Computed values

formula  symmetry  system  method  net μ_spin per cell [μB]  highest spin moment of any atom [μB]
NiVO4  Imma, orthorhombic  Mo-on-vanadium substitution (Mo_V), 1 out of 6  r²SCAN+rVV10  7  1.212